Compound; Case; Functional; Remark; Result
an O vacancy in amorphous In-Ga-Zn oxide (In:Ga:Zn = 2:3:1); 174-atom sample no. 7; HSE06; "a learned potential made the glass; not checked against measurements; the RPA puts such levels lower in energy"; E_C − ε(+2/0) with each charge state at its lowest-energy site -0.27 eV
N on O's site in amorphous InGaZnO4 (cooled at 3 K/ps); at an O site originally bonded to Ga at 1.85 Å, Zn at 1.96 Å, In at 2.16 Å, In at 2.38 Å; HSE06 (relaxed in HSE06); "a learned potential made the glass; not checked against measurements, and a related check on crystals missed; the RPA puts such levels lower in energy; one site in one model"; (1+/1-) thermodynamic transition level below the conduction band edge 1.32 eV
interstitial O in amorphous In-Ga-Zn oxide (In:Ga:Zn = 2:1:1); at a site where it rests at charge 0 as a peroxide ion, with O bonded to In at 2.25 Å, In at 2.34 Å, and O bonded to In at 2.23 Å, In at 2.29 Å, In at 2.30 Å; HSE06 (relaxed in HSE06); "a learned potential made the glass; not checked against measurements, and a related check on crystals missed; the RPA puts such levels lower in energy; one site in one model"; (0/2-) thermodynamic transition level below the conduction band edge 0.74 eV
O vacancy in amorphous Ga–Zn–O with a cation ratio Ga:Zn of 5:1; average over samples; DD-PBE0; "a learned potential made the glass; not checked against measurements"; E_C − ε(+2/0) with each charge state at its lowest-energy site 0.87 eV
N dopant at the O site of amorphous In-Zn-O with cation ratio In:Zn = 2:1; O site originally coordinated by Zn (2.09 Å) and three In (2.15, 2.17 and 2.21 Å); HSE06 (relaxed in HSE06); "a learned potential made the glass; not checked against measurements, and a related check on crystals missed; one site in one model; the glass itself moved as HSE06 relaxed it"; "(1+/0) thermodynamic transition level below the conduction band edge 0.07 eV; (0/1-) thermodynamic transition level below the conduction band edge 0.39 eV; (1+/1-) thermodynamic transition level above the valence band edge 1.71 eV; (1+/0) thermodynamic transition level above the valence band edge 1.87 eV; (0/1-) thermodynamic transition level above the valence band edge 1.56 eV"
H_i in a-In-Ga-Zn-O (In:Ga:Zn = 2:1:3); simulation cell of 162 atoms, sample ID 3; DD-PBE0; "a learned potential made the glass; not checked against measurements"; "energy below the CB edge at which the formation energies of the most stable +1 site and the most stable -1 site cross (hydride only for charge -1) -0.52 eV; E_C − ε(+1/-1) with each charge state at its lowest-energy site -0.31 eV"
N occupying the oxygen site in amorphous 2:2:1 In-Ga-Zn oxide; first shell of the O site before the defect is introduced: Ga at 1.83 Å, Zn at 1.99 Å, In at 2.18 Å; HSE06 (relaxed in HSE06); "a learned potential made the glass; not checked against measurements, and a related check on crystals missed; the RPA puts such levels lower in energy; one site in one model"; (1+/1-) thermodynamic transition level below the conduction band edge 0.83 eV
oxygen interstitial (O_i) in amorphous In-Ga oxide with In:Ga = 1:2; site forming a peroxide in charge state 0, one O bonded to Ga (1.83 Å) and In (2.26 Å), the other to two In (2.14 and 2.45 Å); HISS; "a learned potential made the glass; not checked against measurements, and a related check on crystals missed; one site in one model; includes a lasting rearrangement of the glass"; "(0/2-) thermodynamic transition level below the conduction band edge 1.53 eV; (0/2-) thermodynamic transition level above the valence band edge 2.26 eV"